First-principles data

monoclinic ZrO2 in P21/c, C on O's site, on the O site with 4 Zr neighbours at a mean 2.21 Å, net spin 0 μB at charge 0 and 1 μB at charge -1, in a metastable form at charge 0
functional: r2SCAN
remark: one charge is never the lowest (negative U); a lower electronic state was found; one vibration describes it poorly; the host also self-traps holes; such barriers missed their lab check, and real ones can be far lower
classical barrier for hole capture at charge state -1 (configuration-coordinate diagram): 0.04 eV

amorphous oxide of In and Zn in the atomic ratio 2:1, O atom (of a hydroxyl; neighbours Zn at 1.99 Å (which has 4 O), In at 2.15 Å (5 O), Zn at 2.32 Å (5 O); H at 0.987 Å; 0.99 Å from the defect) at interstitial H (charge +1; as a hydroxyl; nearest metals Zn at 2.3 Å, Zn at 2.4 Å, In at 2.7 Å, Zn at 2.9 Å and In at 2.9 Å)
functional: HSE06 on r²SCAN geometries
remark: such values missed their lab check; a learned potential made the glass
¹⁷O quadrupole coupling C_Q (eQV_zz/h): -3.99 MHz
electric field gradient asymmetry parameter: 0.71

amorphous InGaZnO4, O atom (bonded to 1 In, 1 Ga and 1 Zn; 2.47 Å from the defect) at an O vacancy with one H 2.7 Å away (charge -1; as H on metal; the missing O was bonded to 1 In and 2 Zn; the metals nearest to the vacant site are Zn at 1.2 Å, Zn at 1.8 Å, In at 2.3 Å, Ga at 2.9 Å and Ga at 2.9 Å)
functional: HSE06 on r²SCAN geometries
remark: such values missed their lab check; a learned potential made the glass; metals trap two of the electrons, and in HSE06 such forms are almost never as stable as charge +1
¹⁷O quadrupole coupling C_Q (eQV_zz/h): 4.90 MHz

near-interface V_Si in the ZrO2/SiO2/Si(001) gate stack, at a depth of 7.2 Å in the Si from interface 1, between its upper (001) surface and SiO2, site bound to 4 Si
functional: HSE06
remark: one site in one model; one charge is only metastable; a nearby site is lower; a lower state of another sort isn't counted; this method missed its lab check
vertical trap level E_T − E_V(Si) for charge +2 → +1: 0.05 eV
reorganisation energy released in charge state +1 after vertical charge transition from +2: 0.15 eV
vertical trap level E_T − E_V(Si) for charge +1 → +2: -0.28 eV
reorganisation energy released in charge state +2 after vertical charge transition from +1: 0.18 eV
mass-weighted structural difference between the equilibrium geometries in charge states +2 and +1: 2.2 amu^½ Å

gas-phase ligand exchange Ir(acac)(cod) + Al(CH3)3 → Ir(CH3)(cod) + Al(acac)(CH3)2, acac: acetylacetonate, cod: 1,5-cyclooctadiene
functional: transition-state theory with Eckart tunneling on r²SCAN-D4//ωB97X-D3(BJ)
remark: not checked against measurements; a lower saddle may exist; overstated, as the saddle lies below the reactants; the pair may be trapped as a complex
log10 k_HPL at 100 °C (k in cm³/molecule/s): -10.1
log10 k_HPL at 200 °C (k in cm³/molecule/s): -11.2
log10 k_HPL at 300 °C (k in cm³/molecule/s): -12.0
log10 k_HPL at 400 °C (k in cm³/molecule/s): -12.5

cubic yttrium sesquioxide in Ia-3, Al(Y)-F(O), charge -1, on the Y site with 6 O at 2.25 to 2.33 Å, atom: F with 3 Y at 2.26 to 2.38 Å and 2 O at 2.82 to 2.83 Å, part of the defect
functional: HSE06 ΔSCF on r²SCAN geometries
remark: such values missed their lab check, which had only other elements
ΔE_B(F 1s) relative to F_O (q = +1): -1.18 eV

cubic carbon in Fd-3m, B on an interstitial site at the Shockley partial with a 30° angle between Burgers vector and dislocation line, Burgers vector 1/6⟨112⟩, line along ⟨110⟩, glide plane (111), core structure: glide set, with its core atoms paired along the line, one defect per 10.1 Å of line
functional: HSE06 on r²SCAN geometries
remark: not checked against measurements
lowest-formation-energy charge state in the dislocation core, E_F at midgap: 0.00 e
thermodynamically stable defect charge state in bulk, midgap Fermi level: -1 e
Fermi level above the bulk VBM at which the defect at the core changes between charge states +1 and 0: 1.72 eV
Fermi level above the bulk VBM at which the defect at the core changes between charge states 0 and -1: 2.80 eV
Fermi level above the bulk VBM at which the defect at the core changes between charge states -1 and -2: 3.60 eV
charge transition level ε(+1/0) in the bulk, relative to the VBM: 1.15 eV

SiO2/Si(001), added S atom (bonded to 2 Si at 2.15 to 2.18 Å with an angle of 89°; 0.7 Å into the amorphous SiO2 from the interface) at a Si dangling bond (backed by three Si, a model of the Pb1 centre) with added S (charge +1; at the interface) in a stack
functional: HSE06
remark: one small model of the interface
IAO partial charge on S in the ground state: -0.37 e